GdV intermetallic (P4/nmm, No. 129) was studied in DFT-r2SCAN, where its net magnetic moment equals 0.0 μB per atom.

Within DFT-r2SCAN, Na4HgNiO3 (sodium mercury nickel oxide) (P4/mmm, No. 123) is found to have a net magnetic moment of 0.0 μB per atom.

TiCF7 (I4/mmm, No. 139) was studied in r2SCAN+U+rVV10 (remark: the magnetic order is undecided), where its net magnetic moment equals 0.1 μB per atom.

HfMnNiZn2Ge4 (Pmm2, No. 25) was studied in DFT-r2SCAN (remark: the magnetic order is undecided), where its net magnetic moment equals 0.3 μB per atom.

Mn4As2HBr (P-4m2, No. 115) was studied in DFT-r2SCAN, where its net magnetic moment equals 0.0 μB per atom.

Within DFT-r2SCAN, cubic SrF2 is found to have a net magnetic moment of 0.0 μB per atom.

Within DFT-r2SCAN, Ca3Sc2Si3O12 garnet is found to have a net magnetic moment of 0.0 μB per atom.

Within r2SCAN+rVV10, Ni2MoS5 (nickel molybdenum sulfide) (P-6m2, No. 187) (remark: the magnetic order is undecided) is found to have a net magnetic moment of 0.1 μB per atom.